First-principles data

reaction Ru(tmm)* + O* → Ru* + CH2C(CH2)CH2O* on Ru(10-11), tmm: trimethylenemethane; rev-vdW-DF2 (remark: this method puts whole depositions too far uphill); reaction energy (each species adsorbed separately): 1.00 eV
clean Si(001)-(2×1) surface, reaction SnH4(g) → SnH3* + H* (dissociative adsorption) at neighbouring atoms of two dimers in one row (bare Ge and bare Ge), cell cross-section 2.36 nm² parallel to the surface; RPBE//r2SCAN+rVV10 (remark: not checked against measurements); adsorption energy before reaction (negative if bound): -0.01 eV
monoclinic zirconia, hydrogen-hydrogen pair (Hᵢ–Hᵢ), charge 0, C1 symmetry, local vibrational mode: the 4th highest of 4, mainly a rattling of the whole H2 molecule; r2SCAN meta-GGA; harmonic wavenumber: 952 cm-1
aqueous [Ti(C₄H₅NO₄)(OH)₂(H₂O)] complex, distorted octahedral, singlet, ligand bound by 1 amine N and 2 carboxyl O; ligand, in any protonation state: iminodiacetate; ωB97M-V/SMD//B3LYP-D4 with no outer waters; HOMO energy: -10.278 eV; LUMO energy (may be a diffuse state): 0.121 eV; continuum solvation energy: -187.5 kJ/mol; dipole moment: 16.22 D
(110) surface of niobium carrying 4.9 Cl per nm² on the terrace, etch step *NbCl2 + *Cl → NbCl3(g) (the Nb is an adatom, and takes Cl from the terrace), simulation cell with a 1.23 nm² cross-section parallel to the surface; r2SCAN+rVV10 (remark: the saddle may be that of another motion); zero-point correction to the activation barrier: -0.01 eV
reaction Ni(iPr-amd)2* → Ni(CH3CH(CH2)NC(CH3)NCH(CH3)CH3)(iPr-amd)* + H* on Al/Ni-terminated NiAl(110) precovered with 7.3 CH3 per nm², 1.64 nm² cell, iPr-amd: N,N'-diisopropylacetamidinate; optB88-vdW//rev-vdW-DF2 (remark: the same calculation in rev-vdW-DF2 missed its lab check on clean surfaces' barriers; the clean surface was searched harder than the layer; it binds differently on the clean surface); energy of the transition state less that on the clean surface, both relative to the gas: 1.74 eV
bare Pt(111), one impact of a neutral 6.8 eV Xe atom, incident at 30° from the normal, on a line that passes 1.24 Å from Pt at the top and 1.32 Å from Pt at the top, slab at 0 K, at the moment of the greatest force on the projectile; r2SCAN molecular dynamics (remark: one trajectory, not a mean); force on the projectile: 14.3 eV/Å; distance from the projectile to the nearest Pt atom: 2.11 Å; depth of the projectile (below the host's highest atom, negative above it): -1.99 Å; kinetic energy of the projectile: 2.61 eV
the aqueous cleavage of the Ti-N bond of TiF3-NH2 (a cluster model of the oxidised surface of a nitride of Ti) by HF with H3O⁺, 3 further explicit waters, etchant at 1 mol/L, its parts already together, a path on which the metal first binds the new group; ωB97M-V/C-PCM//B3LYP-D4 (remark: this method missed its lab check; the change with temperature is unreliable; the metal has fewer neighbors than in many solids, so may react far more easily than its film; the metal may hold too few waters; ωB97M-V's barriers on metals are below measured ones); log10 of the Eyring rate per bond in s⁻¹ (80 °C, 1 mol/L of preassociated etchant): 2.0
WN (Pm-3m), Cu on W's site; optB86b-vdW on r2SCAN geometries (remark: not checked against measurements); solution energy (against bulk Cu and bulk W): 3.11 eV
amorphous In-Ga-Zn-O (In:Ga:Zn = 1:1:4), Zn atom (neighbours O at 1.88, 1.91 and 1.93 Å; nearest metal Zn at 2.87 Å; 2.27 Å from the defect) at an O vacancy (charge +1; the missing O was bonded to 4 Zn; nearest metals Zn at 1.9 Å, Zn at 2.1 Å, Zn at 2.3 Å, Zn at 3.1 Å and In at 3.5 Å); HSE06 on r2SCAN geometries (remark: a learned potential made the glass; this form is never the stable one in HSE06); net s spin on the atom (in its PAW sphere): 0.003 electrons; net p spin on the atom (in its PAW sphere): 0.009 electrons; net d spin on the atom (in its PAW sphere): 0.012 electrons
elementary step HCOOH* → HCO* + OH* on Mo(110) at an F precoverage of 10.7 nm⁻², 1.12 nm² of surface per periodic cell; r2SCAN+rVV10//rev-vdW-DF2 (remark: the same calculation in rev-vdW-DF2 missed its lab check on clean surfaces' barriers; the layer rearranges into a higher form than its reference, and a lower one may exist; the layer has a lower arrangement that the search missed; the barrier may be too high, as the path starts above the reactants' lowest state); activation barrier from the adsorbed reactant: 0.51 eV; reverse activation barrier from the separately adsorbed products: 2.21 eV
HZO (Pc), magnesium at the hafnium position (MgHf), net magnetization 1 μB (q = +1), 0 μB (q = 0), metastable geometry for q = 0; HSE06 hybrid DFT (remark: the same atoms are lower as another defect; such energies were too low in their lab check); vertical emission energy if radiative (electron capture at charge +1): 3.30 eV